We ran optPBE-vdW on SnY4S7 [P-3m1] (under 0.5 GPa pressure) and found that its calculated band-gap energy is 1.62 eV. When Sc3RhCo2Ge3 [Amm2] is calculated with PBEsol+DMFT, the calculated band-gap energy is 0.00 eV.